Simulation summary

* H added to a Zn vacancy near the interface of amorphous Al₂O₃ on amorphous InGaZn₄O₇, 2.4 Å into the amorphous InGaZn4O7 from interface 1: HSE06 hybrid DFT (remark: one site in one model; shallow levels aren't counted) stable charge state q at E_F = E_V (amorphous InGaZn₄O₇) 1 e, defect charge state with the Fermi level at the conduction band edge of amorphous InGaZn₄O₇ -1 e